{"formula": "conversion of the ring species cyclo[C(CHC)CCHCHCH]* to cyclo[C(CHC)CCCHCH]* with release of H* onto Ru(0001)", "xc": "rev-vdW-DF2", "d(C–H) at the transition state for the bond being cleaved [angstrom]": 1.63, "ν‡ (magnitude of the imaginary frequency, fixed slab) [cm-1]": 869, "total net Bader charge of the adsorbed species in the TS geometry [e]": -1.14, "zero-point energy correction to the forward activation energy [eV]": -0.11}
{"formula": "corundum (Al₂O₃)", "case": "Ga_Al-C_Al, charge state +1", "xc": "r2SCAN meta-GGA", "remark": "such values missed their lab check", "initial-state O 1s BE shift vs. pristine bulk (one atom, 4.1 Å from defect center) [eV]": 0.56}
{"formula": "SiHCl on Ni-terminated δ-Ni₂Si(100), axes b < a < c", "xc": "RPBE//rev-vdW-DF2", "remark": "the same calculation in rev-vdW-DF2 missed its lab check", "formation energy referenced to gas-phase SiH₄, HCl and H₂ [eV]": -1.50}
{"formula": "clean adatom-covered Ge(111)-(2×2) surface", "case": "reaction SiH4(g) → SiH3* + H* (dissociative adsorption; SiH3 goes to the Ge rest atom and H to the Ge adatom) at an adatom and the nearest rest atom (bare Ge and bare Ge), periodic surface cell, 1.66 nm²", "xc": "r²SCAN+rVV10", "R(Si-Ge) in the transition-state geometry, new bond [angstrom]": 2.65, "R(H-Ge) in the transition-state geometry, new bond [angstrom]": 1.90, "d(Si–H) at the TS (bond cleaved) [angstrom]": 1.74, "lower bound on the imaginary frequency of the transition state [cm-1]": 309}
{"formula": "MoF₆ on TiN(111) with surface NH groups at full coverage in the next nitrogen lattice positions", "case": "not dissociated, surface concentration 1.08E14 cm-2", "xc": "vdW-DF2", "remark": "not checked against measurements; an idealized termination", "E_slab+ads − E_slab − E_ads,free [eV]": -1.99}
{"formula": "HfO₂/SiO₂ on (001) Si₀.₇₅Ge₀.₂₅ coherently strained to silicon", "case": "model's 18 Si atoms bonded to four Si in the Si0.75Ge0.25 in a stack", "xc": "PBEsol on HSE06 geometries", "remark": "atoms' shifts narrowly missed their lab check; one small model of the interface; the alloy is an ordered stand-in; the frozen core made Si's shifts 12% too large in test molecules", "mean initial-state Si 2p binding energy shift relative to the average in the Si₀.₇₅Ge₀.₂₅ interior [eV]": -0.02, "lowest initial-state shift ΔEB of the Si 2p level relative to its mean in the interior of the Si₀.₇₅Ge₀.₂₅ [eV]": -0.21, "maximum silicon 2p binding-energy shift neglecting final-state relaxation, relative to the Si₀.₇₅Ge₀.₂₅-interior mean [eV]": 0.12}
{"formula": "formation of [Ge(HO₂)(OH)₃(H₂O)] from [Ge(OH)₄] and H₂O₂ in aqueous solution", "case": "ligand, in any protonation state: peroxide", "xc": "PBE0-D3(BJ)/SMD//B3LYP-D4 with 12 explicit outer waters", "remark": "not checked against measurements, and ωB97M-V/SMD's mean absolute error on binding constants is 1.8 log units", "log_10 K (25 °C)": -3.4}
{"formula": "Cl-covered Si(110)", "case": "reaction GeH4(g) + Cl* → H* + GeH3Cl(g) (exchange with a surface group; the two bonds swap partners) at a surface Si atom, 1.25 nm² cell", "xc": "transition-state theory on r²SCAN+rVV10", "remark": "not checked against measurements; includes the strain of a crowded layer", "log10 of the reaction rate per free site in s⁻¹ from the gas at 1 Torr and 400 °C": -14.9, "log10 of the reaction rate per free site in s⁻¹ from the gas at 1 Torr and 600 °C": -10.8, "log10 of the reaction rate per free site in s⁻¹ from the gas at 1 Torr and 800 °C": -8.2, "log10 of the reaction rate per free site in s⁻¹ from the gas at 1 Torr and 1000 °C": -6.4}
{"formula": "amorphous SiO₂ with 4.1 OH/nm²", "case": "inhibitor layer of butanoic acid (bound by nPrCOOH + OH* → C4H7O2* + H2O), lateral cell area 1.45 nm², 0.7 molecules per square nanometre", "xc": "r²SCAN+rVV10", "remark": "one patch of a glass that a learned potential made; the slab has a lower form", "mean O-Si bond length to the surface [angstrom]": 1.66, "average total Bader charge of the largest chemisorbed fragment of a molecule [e]": -0.82, "change in cell dipole moment relative to the uninhibited surface, positive with the positive end outward [e Å]": -0.04}
{"formula": "anatase TiO2 with 1 La for Ti and 1 P for Ti in 8 formula units", "case": "lowest arrangement found, stress-free, space group P1, the ideal anatase cell's axes a ≤ b", "xc": "DFT-LDA", "remark": "not checked against measurements; the anatase cell is probably only metastable; the anatase cell is partly reconstructed; includes local shifts around the defects", "average Ti polar off-centering along a [angstrom]": 0.084, "b component of the average Ti polar displacement [angstrom]": 0.070, "average polar displacement of Ti along c [angstrom]": 0.048, "ionic contribution to the polarization based on formal charges [μC cm⁻²]": 63.2}
{"formula": "As_Ir in IrAl(110) (Al/Ir-terminated, site depth 4.4 Å)", "xc": "rev-vdW-DF2", "signed vertical distance of As above the clean slab's top atoms [angstrom]": -4.21, "As off-centering distance [angstrom]": 0.22, "nearest-neighbor As–Al distance [angstrom]": 2.65, "nearest-neighbor As–Ir distance [angstrom]": 2.82, "partial charge on As from Bader analysis [e]": -0.69, "maximum relaxation distance of any host atom [angstrom]": 0.18}
{"formula": "the gas-phase protolysis SiHCl3 + (CH3)3CNH2 → SiCl3NHC(CH3)3 + H2", "xc": "PBE0-D3(BJ)//ωB97X-D3(BJ)", "ΔHr(T = 298 K) [kJ/mol]": -63.8}
{"formula": "RhAl", "sg": "Pm-3m", "case": "interstitial Al, Al-Rh dumbbell on Rh's site, oriented about ⟨1-10⟩", "xc": "r²SCAN + dilute-defect thermodynamics", "remark": "not checked against measurements", "apparent defect formation energy at 300 °C, stoichiometric composition [eV]": 8.08, "effective defect formation energy E_f,eff from the local Arrhenius slope of concentration at 300 °C, off-stoichiometric with 0.2 at.% excess Al [eV]": 7.24, "effective defect formation energy E_f,eff from the local Arrhenius slope of concentration at 300 °C, off-stoichiometric with 0.2 at.% excess Rh [eV]": 8.92}
{"formula": "underdense amorphous InGaZnO₄ of density 5.53 g/cm³", "case": "O atom (bonded to 1 In, 1 Ga and 2 Zn; 2.59 Å from the defect) at an O vacancy holding two H (charge 0; as two H on metals; the missing O was bonded to 2 In and 1 Zn; nearest metals In at 2.0 Å, Zn at 2.1 Å, In at 2.1 Å, Zn at 3.6 Å and Zn at 3.6 Å)", "xc": "r2SCAN meta-GGA", "remark": "not checked against measurements; a learned potential made the glass; with the core hole its sign may differ", "O 1s XPS binding energy shift (initial-state approximation) referenced to the mean of all O sites in the defect-free film [eV]": 0.39, "initial-state O 1s core-level binding energy shift relative to the same atom in the defect-free structure [eV]": 0.31}
{"formula": "non-crystalline In–Ga–Zn oxide with [In]:[Ga]:[Zn] = 1:2:1", "case": "Ga atom (bonded to 4 O; 3.38 Å from the defect) at interstitial H (charge +1; as a hydroxyl; nearest metals Zn at 2.4 Å, Zn at 2.5 Å, Zn at 2.7 Å, Ga at 3.1 Å and Ga at 3.1 Å)", "xc": "r2SCAN meta-GGA", "remark": "such values missed their lab check; a learned potential made the glass", "C_Q (e²qQ/h) of ⁷¹Ga [MHz]": 18.4, "quadrupolar asymmetry parameter ηQ": 0.50}
{"formula": "beta-Si₃N₄", "case": "V_Si-V_N, charge +1, spin 1, on the N site with 3 Si at a mean 1.73 Å, about C1 symmetry, nucleus: Si with 4 N at 1.71 to 1.74 Å, 3.25 Å from the atom with the most spin, mean of 2 alike", "xc": "PBEsol on HSE06 geometries", "net spin within the atom's Voronoi cell [electrons]": 0.005}